First-principles data

Crystal; Symmetry; Theory; Result
Sr₆SbAs₂P; P2₁/c; r²SCAN+rVV10; "electrons per atom (filled shells, Sb 5s) 1.8; band centre from the valence band top (filled shells, Sb 5s) -7.66 eV; electrons per atom (filled shells, Sb 5p) 5.0; band centre from the valence band top (filled shells, Sb 5p) -0.70 eV; electrons per atom (filled shells, As 4s) 1.8; band centre from the valence band top (filled shells, As 4s) -8.85 eV"
BaCu4Al2; I4/mcm; r2SCAN; "interband ε2 (3 eV) 11; interband ε2 (5 eV) 4.9"
Ni₃Se₄; R3̄m; r²SCAN+rVV10; "states at the Fermi level per eV per atom of its element (Ni 3d) 0.37; states at the Fermi level per eV per atom of its element (Se 4p) 0.36"
Pd2Zn3In; P6/mmm; r2SCAN; formation energy -0.36 eV/atom
Sn₃GeTe₄; R3m; r²SCAN+rVV10; distance to the next valence band 0.00 eV
Na₅YW₄O₁₆; I4₁/a; r2SCAN; "electrons per atom (filled shells, Y 4d) 1.1; band centre from the valence band top (filled shells, Y 4d) -2.86 eV; electrons per atom (filled shells, W 5d) 3.2; band centre from the valence band top (filled shells, W 5d) -3.48 eV; electrons per atom (filled shells, O 2p) 4.9; band centre from the valence band top (filled shells, O 2p) -1.88 eV"
Mn₄NiPd₅; C2/m; r2SCAN; magnetic moment 0.00 μB/atom
NaLiPaCl₆; P3̄1c; r²SCAN+rVV10 shifted to the HSE06 gap; "onset of direct absorption at 1 per μm 3.47 eV; calculated onset above band gap 0.04 eV; onset of direct absorption at 10 per μm 6.67 eV; direct absorption at 589 nm 0.00 per μm; efficiency of an ideal solar cell 0.5 μm thick by direct absorption 0.3 %"
Co₈Si; I4/mmm; r2SCAN; "interband ε2 (0.5 eV) 107; interband ε2 (0.75 eV) 60; interband ε2 (1 eV) 45; interband ε2 (1.25 eV) 32; interband ε2 (1.5 eV) 28; interband ε2 (2 eV) 24"
La₂CuZnAs₂O₂; P4̄m2; r2SCAN; "quadrupole coupling size (Cu) 6.85 MHz; highest NQR line (Cu) 3.43 MHz; field gradient Vzz (Zn) 0.12 ×10²¹ V/m²; field gradient's asymmetry (Zn) 0.00; quadrupole coupling size (Zn) 0.360 MHz; highest NQR line (Zn) 0.108 MHz"
Tl3PaI2Br6; C2/m; r²SCAN+rVV10; "electrons per atom (filled shells, I 5p) 5.4; band centre from the valence band top (filled shells, I 5p) -0.86 eV; electrons per atom (filled shells, Br 4p) 5.1; band centre from the valence band top (filled shells, Br 4p) -3.00 eV"
YbOCl; R3̄m; r²SCAN+rVV10 shifted to the HSE06 gap; "refractive index at long wavelengths 1.81; electronic permittivity 3.26; refractive index at 589 nm 1.83; birefringence at long wavelengths 0.011; birefringence at 589 nm 0.011; Abbe number 47"